Simulation summary

compound	case	theory	remark	spin-up minus spin-down s-electron count in the atomic PAW sphere [electrons]	p-projected spin density integrated over the atomic PAW sphere [electrons]	local d spin magnetization in the PAW sphere [electrons]
low-density a-InGaZnO₄ (ρ = 4.75 g/cm³)	In atom (neighbours O at 2.05, 2.13, 2.13, 2.15 and 2.20 Å; nearest metal Zn at 2.92 Å; 4.19 Å from the defect) at an O vacancy (charge +1; the missing O was bonded to 2 In, 1 Ga and 1 Zn; nearest metals Ga at 2.1 Å, In at 2.1 Å, Zn at 2.6 Å, In at 2.6 Å and Zn at 3.5 Å)	LAK on r²SCAN geometries	a learned potential made the glass; this form is never the stable one in HSE06	0.003	0.000	0.000